Calculated properties

| Compound | Symmetry | Method | Calculated electronic band gap [eV] | experiment |
|---|---|---|---|---|
| barium bismuth scandium oxide (Ba2BiScO6) | Fm-3m | DD-r2SCANH with spin-orbit coupling | 4.36 | - |
| scandium thorium nitride (ScThN3) | P4/mbm | HSE06 | 0.00 | - |
| rubidium lutetium chloride (Rb2LuCl5) | C2/m | PBE | 5.07 | - |
| tantalum iron silicide (TaFeSi) | P-62m | r²SCAN | 0.00 | - |
| cubic BaF2 | Fm-3m | HSE06 | 8.77 | band gap = 10.6 eV |
| cesium rubidium mercury fluoride (Cs2RbHgF5) | Cmmm | r²SCAN | 2.45 | - |
| rhodium niobium oxide (RhNbO4) | I41md | DD-r2SCANH with spin-orbit coupling | 2.28 | - |
| titanium vanadium fluoride (TiVF6) | P312 | r2SCAN+U | 0.72 | - |
| rubidium tungsten molybdenum telluride (Rb2W3Mo3Te6) | P-6 | r²SCAN | 0.09 | - |
| lanthanum palladium antimonide (LaPdSb) | P63/mmc | r²SCAN | 0.00 | - |
| sodium vanadium fluoride (NaV2F6) | P-31m | r2SCAN+rVV10 | 0.55 | - |
| lutetium protactinium selenide (LuPaSe4) | P2/c | HSE06 | 2.18 | - |
| CsCrF3 | I4/mcm | HSE06 | 4.29 | - |
| BaLiSeF | P4/nmm | r2SCANh | 4.26 | - |
| cesium rhodium oxide (Cs2RhO2) | Immm | r²SCAN | 0.00 | - |
| cerium yttrium scandium oxide (CeYSc2O6) | Pmc21 | r2SCAN+U | 1.66 | - |
| Mo2CuGdK2O10 | P-1 | r²SCAN | 1.37 | - |
| CaSbO2Cl | Cmcm | r²SCAN | 3.80 | - |
| Zr3O4TeS | P4/nmm | HSE06 | 1.42 | - |
| Rb2TeO3 | P-3 | r²SCAN | 3.93 | - |
| lithium scandium sulfide (LiScS2) | R-3m | HSE06 | 2.50 | - |
| TaSiTe | P4/nmm | r2SCAN+rVV10 | 0.00 | - |
| cadmium hafnium oxide (CdHfO3) | R-3 | HSE06 | 4.57 | - |
| Hf4Ir3 intermetallic | I-43d | PBE | 0.00 | - |